According to r2SCAN, Sr3Pt2Cu4 (C2/m) has a mean Bader charge (Sr) of 1.39 e, a mean Bader charge (Pt) of -1.33 e and a mean Bader charge (Cu) of -0.38 e.

According to r2SCAN, FrAmF$_6$ (R$\bar{3}$) has an other spins edge below the valence band top of 1.17 eV and an other spins edge above the conduction band bottom of 1.59 eV.

At the r2SCAN+U level, CsGaNpBr$_6$ (P312) shows a nearest neighbours (Np–Br) of 2.78 Å, a nearest neighbours (Ga–Br) of 3.08 Å and a nearest neighbours (Cs–Br) of 3.65 Å.

According to r2SCAN+rVV10, LaZr$_4$Se$_8$ (R$\bar{3}$m) has a reflectance (450 nm) of 30 %, a reflectance (550 nm) of 42 %, a reflectance (633 nm) of 33 % and a reflectance (650 nm) of 31 %.